First-principles data

r²SCAN ΔSCF predicts that a Ga atom (neighbours O at 1.83, 1.86 and 1.89 Å; H at 1.62 Å; nearest metal Ga at 2.81 Å; 1.62 Å from the defect) at an O vacancy holding one H (charge -1; as H on metal; the missing O was bonded to 2 In, 1 Ga and 1 Zn; nearest metals In at 1.5 Å, In at 1.8 Å, In at 2.6 Å, In at 2.8 Å and Ga at 3.4 Å) in a-InGaZnO (In:Ga:Zn = 2:3:1) (remark: not checked against measurements; a learned potential made the glass; metals trap two of the electrons, and in HSE06 such forms are almost never as stable as charge +1; without the cell's charged background, about 0.2 eV higher per unit of positive charge) has a XPS chemical shift ΔEb of the Ga 2p level relative to its mean in the defect-free film of -0.20 eV.
HSE06 hybrid DFT predicts that C on O's site in bixbyite In2O3 [Ia-3] (in its lowest form at each charge) (remark: not checked against measurements) has an Ω_rel for q = +2 with EF at the valence-band maximum of 14.1 Å3, a relaxation volume in charge state +2 with the Fermi level at the conduction band minimum of 26.0 Å3, a biaxial strain coefficient of the defect formation energy ((001) plane, tensile positive), lowest value over all orientations, charge state +2, Fermi energy at the valence-band edge of -239 meV/%, a largest (most positive) strain derivative of the formation energy among defect orientations, (001) biaxial tension, charge state +2, Fermi level at the valence band maximum of -81 meV/%, a lowest slope of formation energy vs. tensile strain among defect orientations, uniaxial stress along [110], charge +2, Fermi level at the valence band maximum of -94 meV/% and a formation energy change per unit tensile strain under [110] uniaxial stress, highest value over orientations, q = +2, EF at the valence band maximum of 22 meV/%.
optB88-vdW//PBE0-D3(BJ) gives the gas-phase reaction CHCCHCCHCHO → CHCCHCCH + HCO (remark: not checked against measurements) a reaction enthalpy ΔrH at T = 298 K of 284.7 kJ mol⁻¹.
harmonic transition-state theory on rev-vdW-DF2 predicts that the reaction Br2* → 2 Br* on Si-terminated TaSi2(10-12) (remark: this method missed its lab check on barriers; the saddle is mainly another motion than the bond's breaking; a reactant or product has no intact minimum) has a log10(k_rev/s⁻¹) at 300 °C, per site at unit coverages of -13.4.
RPBE//rev-vdW-DF2 gives an adlayer of SiCl on Cu(111) (0.9 nm² cell) (remark: lies above a mixture of thinner and denser layers in rev-vdW-DF2) a ΔEf per adsorbate at θ = 2.2 nm⁻² (ref. SiH4(g), HCl(g), H2(g)) of -0.66 eV.
HSE06-D3//r²SCAN+rVV10 predicts that H2O on α-quartz SiO2(0001) with 9.7 F per nm² (molecular adsorption, coverage 0.70 nm⁻²) (remark: not checked against measurements) has an adsorption energy, defined as E(adsorbate/surface) − E(surface) − E(free adsorbate) of -0.28 eV.
r²SCAN+rVV10 predicts that Co(CO)3(NO) adsorbed on single-layer MoS2 without a substrate (molecular adsorption, coverage 0.72 nm⁻²) has a surface deformation energy of 0.00 eV, a distortion energy of the adsorbate, E_dist,ads of 0.00 eV, an interaction energy between the deformed adsorbate and the deformed surface of -0.40 eV and a nonlocal dispersion contribution to the adsorption energy of -0.31 eV.
RPBE at r²SCAN's lattice gives a N-on-O substitution in zinc oxide (charge -1, C3v symmetry, local vibrational mode: the highest of 3, 2-fold degenerate) (remark: its lab check passed, but had no case like this) an ω_harm of 642 cm⁻¹.
r²SCAN+rVV10 predicts that the band of the antisymmetric C-H stretch of CH3 bonded to N (the higher in wavenumber of 2 such; one mode per cell) at the reacting site after the step Si-H* + Hf(NEtMe)4 → Si-Hf(NEtMe)3* + HNEtMe on dimerized Si(100) slab (2×1 reconstruction, one terminal H per dimer atom) (in-plane cell area of 1.2 nm²) (remark: not checked against measurements; this method's intensities are noisy on Si and Ge, and weak ones by twofold or more; the product may have lower forms) has an IIR per cell (E ⊥ surface) of 0.3 km/mol.
ωB97M-V/SMD//B3LYP-D4 predicts that transition state 3 of the GeCl3-OGeH3 + OH⁻ reaction in water (Ge–O scission pathway, cluster model of GeO2) (3 further explicit waters, etchant at 1 mol/L, associative path; at this point: 2 H transfers) has a Ge–O(leaving group) Wiberg bond index of 0.58, a charge of the central Ge in Knizia's intrinsic atomic orbital scheme of 1.31 e and a charge of the departing O atom in the intrinsic atomic orbital basis of -0.92 e.
a mean-field microkinetic model on rev-vdW-DF2 (worse than guessing on published processes) predicts that thermal ALD of CoSi2 on Si-terminated CoSi2(111) from Co(iPr-amd)2, then SiCl4, then H2 (doses: 10 Pa for 2 s then 100 Pa for 10 s then 100 Pa for 10 s, with 5 s purges, iPr-amd: N,N'-diisopropylacetamidinate) (remark: this model missed its lab check; growth from the precursor alone may be false; the precursor already loosens a ligand as it lands; the model has no sink for the precursor's carbon, so any that stays limits growth; saturation is unsure, as dense layers rebuild the surface; self-limited growth, off the film's composition, with solid Si3N4 favoured; growth that counts as self-limited may still rise with the dose) has a net growth per cycle (GPC) of Co at 400 °C of 29 atoms/nm² and a net growth per cycle (GPC) of Si at 400 °C of 0.031 atoms/nm².
PBEsol on r²SCAN geometries gives Te substituting for Se at an intrinsic stacking fault (ISF) on (111) in zinc selenide [F-43m, cubic] (q = 0) (remark: not checked against measurements) an E_seg at the site nearest the fault plane, negative for binding of -0.007 eV.